Calculated properties

Calculations on MgTiAg<sub>4</sub> in Cmmm, no. 65 (+1.5% uniaxial deformation along [100]) with HSE12 yield an electronic density of states near the Fermi level (within about 0.2 eV) of 0.298 states/eV per atom, an elastic strain energy of 2.034 meV per atom and an applied uniaxial stress (σ > 0 for tension) of 2.490 GPa. With LAK, we obtain for Sn3Si3C4Ge2 in Cm (-0.8% biaxial strain in the (001) plane) an electronic density of states near the Fermi level (within about 0.4 eV) of 0.102 states/eV per atom.